A neutral vacancy on the phosphorus sublattice (next to 2 B) in orthorhombic AlB2P2As (space group Cmc2_1, #36) (cell size N_atoms = 72) was studied in r2SCAN, where its maximum host-atom displacement equals 0.443 Å.

Within r²SCAN+rVV10, ScNi2B2C (space group I4/mmm) is found to have a mean density of states in a window of roughly ±0.2 eV centred on EF of 0.507 states/eV per atom.

Within r²SCAN+SOC, a copper-on-gold substitution in tetragonal Pd2AuGa2 (space group P4/mbm, #127) (sublattice concentration 1/6) is found to have a mean density of states in a window of roughly ±0.4 eV centred on EF of 0.282 states/eV per atom.

Within r2SCAN, the (110) surface of FeN4 (space group P-1) (5.3 Å film) is found to have a work function φ of 5.19 eV.

A sheet of rhombohedral PbAt2 (space group R-3m, #166) (2-layer) was studied in PBEsol, where its orientationally averaged effective hole mass (harmonic average) equals 1.016 m_e.

A (100)-oriented surface of monoclinic Rh4CoNi5 (space group C2/m, #12) (film 12.8 angstroms in thickness) was studied in HSEsol, where its theoretical electronic band gap equals 0.00 eV.

Within ωB97X, tetragonal Sn6SiO8 (space group I-4m2, #119) is found to have a theoretical largest Eg near the Fermi energy of 6.848 eV and a theoretical HOMO-LUMO gap of 6.848 eV.

Au substituting for Cd (site 1 of 2) in CdHgSSe (space group Pm) (1 in 8) was studied in r2SCAN, where its energy of substitution equals 2.47 eV.

Within LDA, a (110)-oriented surface of monoclinic Bi2Ge2O7 (space group C2/m, #12) (film 11.3 angstroms in thickness) (remark: doubtful: it includes the strain energy of another functional's geometry) is found to have a γ_surf of 0.69 J/m².

tetragonal BaPd2InGe (space group P4/nmm, #129) was studied in PBEsol, where its bulk modulus B equals 81 GPa.

Within rev-vdW-DF2, As substituting for Se (site 1 of 4) in HfSeTe (space group P3m1) (1 in 16) is found to have a mean density of states in a window of roughly ±0.4 eV centred on EF of 0.208 states/eV per atom.

Within HSE06, a neutral vacancy on the palladium sublattice (next to 12 Au) in monoclinic Pd3Au7 (space group C2/m, #12) (cell size N_atoms = 30) is found to have a mean density of states in a window of roughly ±0.4 eV centred on EF of 0.259 states/eV per atom.

Within WC, FeSi-type PdAl is found to have a mean density of states in a window of roughly ±0.4 eV centred on EF of 0.274 states/eV per atom.

Within PBEsol, a (10-10)-oriented surface of MgZn2-type SmOs2 (film 4.6 angstroms in thickness) is found to have a net magnetization of 1.82 Bohr magnetons per atom.

A sheet of monoclinic MgGe2I6 (space group C2/m, #12) (number of layers: 1) was studied in rSCAN, where its theoretical lowest direct bandgap equals 2.678 eV.

trigonal RbMnVCl6 (space group P312, #149) was studied in PBEsol, where its V/N equals 27.9 Å^3/atom.